First-principles data

InGaSe3 in Cc
functional: PET-OMAD-S (machine-learned potential)
bulk modulus B_0: 27 GPa

Ag6Cu in I4/mmm, Au substituting for Ag (site 1 of 3), 1 in 30
functional: SOGGA11
N(E) within ~0.4 eV of E_F: 0.288 states/eV per atom

LaHBr2 in P63/mmc, sheet, 3 layers
functional: HSE06+D3
EA: 2.73 eV

Cd8SSeTe6 in R3m, neutral Te vacancy (site 3 of 6), 48-atom cell
functional: r2SCAN
calculated largest energy gap near the Fermi level: 0.778 eV
calculated highest occupied to lowest unoccupied eigenvalue gap: 0.778 eV

Mg6S4TeSe in P1
functional: HSEsol
electron effective mass m*: 0.24 mₑ

Sn3Si5Ge8 in P3m1, In substituting for Si (site 1 of 5), 1 in 15
functional: SOGGA11
remark: doubtful: it includes the strain energy of another functional's geometry
substitutional energy: 0.26 eV

La4NiGa3 in Pmm2, neutral La-on-Ni antisite, 32-atom cell, from the pure elements
functional: PBEsol
formation enthalpy: 1.07 eV

Sc2In2S in R-3m, neutral O interstitial, 35-atom cell, from the pure elements
functional: HSE06
remark: doubtful: it includes the strain energy of another functional's geometry
formation enthalpy: -3.74 eV